First-principles data

| Formula | Symmetry | System | Functional | Result |
|---|---|---|---|---|
| Li₃PSe₃Te | Cm, monoclinic | -0.75% equibiaxial strain in (100) | r2SCAN meta-GGA | distance from tellurium to the furthest atom in its first coordination sphere 2.947 Å; lattice strain Δd/d0 of the (100) planes 0.541 % |
| InSSiTe₂ | C2, monoclinic | P = 2 GPa | r2SCAN+D3(BJ) | distance from tellurium to the furthest atom in its first coordination sphere 2.501 Å; volume strain εV -6.346 % |
| CdMgSTe | Pmm2, orthorhombic | -4.5% equibiaxial strain in (001) | r2SCAN meta-GGA | distance from tellurium to the furthest atom in its first coordination sphere 2.774 Å; lattice strain Δd/d0 of the (001) planes 6.290 % |
| MgS₂Te₂Zn₃ | C2, monoclinic | +1.6% [100] uniaxial strain | HSE06 hybrid DFT | distance from tellurium to the furthest atom in its first coordination sphere 2.770 Å; mean lateral strain ε_lat -0.523 % |
| KTe | Pbam, orthorhombic | - | r2SCAN meta-GGA | distance from tellurium to the furthest atom in its first coordination sphere 2.851 Å |
| Bi₂O₇Te₂ | C2/m, monoclinic | -2% [100] uniaxial strain | r2SCAN meta-GGA | distance from tellurium to the furthest atom in its first coordination sphere 2.210 Å; mean lateral strain ε_lat 1.178 % |
| FLaO₃Te | P1̄, triclinic | +0.5% [100] uniaxial strain | r2SCAN meta-GGA | distance from tellurium to the furthest atom in its first coordination sphere 1.883 Å |
| Cd2Hg2SeS2Te | Pm | -2% uniaxial strain along [010] | r2SCAN meta-GGA | distance from tellurium to the furthest atom in its first coordination sphere 2.837 Å; mean lateral strain ε_lat 0.743 % |
| Al₂Cu₂SSeTe₂ | C2, monoclinic | +1.5% [010] uniaxial strain | r2SCAN meta-GGA | distance from tellurium to the furthest atom in its first coordination sphere 2.602 Å; mean lateral strain ε_lat -0.523 % |
| Hg₄Se₂Te₃Zn | Imm2, orthorhombic | - | r2SCAN meta-GGA | distance from tellurium to the furthest atom in its first coordination sphere 2.824 Å |
| Al₂SeTe₃Zn | P1, triclinic | -2.25% [001] uniaxial strain | r2SCAN meta-GGA | distance from tellurium to the furthest atom in its first coordination sphere 2.655 Å; mean lateral strain ε_lat 0.597 % |
| Hf2PtSe3Te3 | Cm | -3% uniaxial strain along [010] | r2SCAN+D3(BJ) | distance from tellurium to the furthest atom in its first coordination sphere 2.931 Å; mean lateral strain ε_lat 0.854 % |
| BeSe₂Te₂Zn₃ | Pmm2, orthorhombic | P = 4.5 GPa | r2SCAN meta-GGA | distance from tellurium to the furthest atom in its first coordination sphere 2.554 Å; volume strain εV -6.367 % |
| Ba₂SeSr₂Te₇Ti₂ | P1, triclinic | P = 2 GPa | DFT (PBEsol) | distance from tellurium to the furthest atom in its first coordination sphere 2.574 Å; volume strain εV -6.424 % |
| Au₄Rb₄SSe₂Te | Imm2, orthorhombic | P = 6 GPa | r2SCAN meta-GGA | distance from tellurium to the furthest atom in its first coordination sphere 2.566 Å; volume strain εV -20.28 % |
| RhCuTe4 | P2/m | at 2 GPa | r2SCAN meta-GGA | distance from tellurium to the furthest atom in its first coordination sphere 2.992 Å; volume strain εV -5.303 % |